At the r²SCAN level, the FeNi8(100) surface (I4/mmm) (terminated by 3 Ni over FeNi2) shows a surface energy per unit area of 2.6 J m-2.
At the r²SCAN level, the BaSr2O3(10-11) surface (P-3m1) (terminated by half a plane of Ba over O) shows an outward displacement of the outermost Ba atoms relative to the slab centre of 0.28 Å.
According to r²SCAN+rVV10 with HSE06 band edges, the O vacancy in C6H2PO2F5 (P2_1) (2a site at (0.26, 0.17, 0.03)) has a ZPL of the conduction-band-to-defect transition (initial charge state +1) of 4.53 eV, a lattice relaxation energy for electron capture by the +1 charge state of 2.25 eV, a vertical emission energy for radiative electron capture by the +1 state of 2.28 eV and an emission linewidth at room temperature for electron capture by the +1 charge state of 0.97 eV.
According to r²SCAN, the Pd5Ge(023) surface (C2/m) (terminated by PdGe over 8 Pd) has a surface energy per unit area of 1.4 J m-2.
According to r²SCAN+rVV10 with HSE06 band edges, O-site Cl in TaOI2 (C2/m) has a 300 K emission peak width (FWHM) for capture of a VBM hole by the 0 charge state of 0.28 eV.
At the r²SCAN+rVV10 level, manganese dissolved at low concentration in laitakarite (Bi4Se3) (remark: it replaces Bi) shows a heat of solution ΔH_sol at the solubility limit of 0.37 eV, a solute misfit volume of -14.8 Å³ per solute atom and an impurity moment μ_imp of 4.5 μB.
According to r²SCAN, the C14 Laves phase NbFe2(0001) surface (terminated by 3 Fe over Nb) has a WF of 4.4 eV.
According to r²SCAN+rVV10 with HSE06 band edges, Se-site P in BiSe2 (C2/m) (4i, frac. coords. 0.42 0 0.04, growth conditions minimizing the defect's E_form) (remark: further charges may be stable) has a defect formation energy E^f for a mid-gap Fermi level of 1.18 eV.
At the r²SCAN+rVV10 with HSE06 band edges level, Sb on Te's site in Te2SO7 (Pmn21) (remark: further charges may be stable; The perfect crystal gains by a distortion that a defect or a carrier set off in another calculation, so it is probably unstable at 0 K, and these numbers are for the undistorted form) shows a trap level E_t − E_v (+1/-1) of 1.56 eV and a trap depth E_c − E_t (+1/-1) of 2.89 eV.
According to HSE06, the CaZn7O8(10-10) surface (P3m1) (terminated by Zn2O over O, from the bulk band edges) has a CBM depth below vacuum of 4.5 eV.
At the r²SCAN level, a hole trapped by its own lattice distortion in BaZr2F10 (C2/c) shows an E_trap of 2.28 eV, an energy level above the valence band maximum of 5.18 eV and a lattice distortion energy of 2.90 eV.
At the HSE06 level, the thortveitite-type Mn2V2O7(010) surface (terminated by Mn over 2 O, from the bulk band edges) shows an ionization energy of 6.2 eV. In experiments on Mn2V2O7 (phase not stated), the ionisation energy is 5.5 eV (film, UPS).
According to r²SCAN+rVV10 with HSE06 band edges, Se on the In site in chalcopyrite AgInSe2 (I-42d) has a trap level E_t − E_v (+1/0) of 0.39 eV, a trap depth E_c − E_t (+1/0) of 0.55 eV, a trap level E_t − E_v (0/-1) of 0.71 eV and a trap depth E_c − E_t (0/-1) of 0.22 eV.
According to DD-RSH-CAM, interstitial Mg in ZrO2 (P42/nmc) (remark: further charges may be stable) has a trap level E_t − E_v (+2/+1) of 5.79 eV and a trap depth E_c − E_t (+2/+1) of 0.87 eV.
At the r²SCAN level, a random alloy of Ga0.75Fe0.25N (F-43m) shows an average magnitude of the local Fe spin moment (atomic spheres) of 3.45 μB and an average magnitude of the local N spin moment (atomic spheres) of 0.08 μB.
At the HSE06 level, the (101) surface of anti-Ruddlesden–Popper Ca4As2O (I4/mmm) (ending in Ca over As, from the bulk band edges) shows an ionization energy of 3.2 eV.